{"compound": "Zn₂PtBaGe", "space_group": "I4mm", "method": "DFT (PBEsol)", "B0 [GPa]": 76}
{"compound": "CdZnHgMgTe₄", "space_group": "Cm", "method": "PET-OMat-S (machine-learned potential)", "B0 [GPa]": 36}
{"compound": "SnHf2SiO8", "space_group": "C2/m", "method": "DFT (PBEsol)", "remark": "doubtful: two programs disagree under PBEsol", "B0 [GPa]": 222}
{"compound": "Pd₅Mn", "space_group": "Cmmm", "method": "MACE-MPA-0 (machine-learned potential)", "B0 [GPa]": 142}
{"compound": "RbHg4P2Bi", "space_group": "R-3m", "method": "PET-MAD-S 1.6 (machine-learned potential)", "B0 [GPa]": 38}
{"compound": "SnGeSeTe", "space_group": "P2₁/m", "method": "rVV10", "B0 [GPa]": 26}
{"compound": "Au3NbSe2Te2", "space_group": "Cmm2", "method": "HSE06 hybrid DFT", "B0 [GPa]": 31}
{"compound": "InPt₂Mg", "space_group": "Pmm2", "method": "PET-OMat-S (machine-learned potential)", "B0 [GPa]": 133}
{"compound": "WCrV", "space_group": "I4mm", "method": "SevenNet-l3i5 (machine-learned potential)", "B0 [GPa]": 224}
{"compound": "PdAu", "space_group": "Pmmn", "method": "PET-OMAD-S (machine-learned potential)", "B0 [GPa]": 180}
{"compound": "GaAu₂Sb", "space_group": "R3m", "method": "DFT (PBEsol)", "B0 [GPa]": 93}
{"compound": "Cu₄PtMg", "space_group": "F4̄3m", "method": "EAM (force field)", "B0 [GPa]": 119}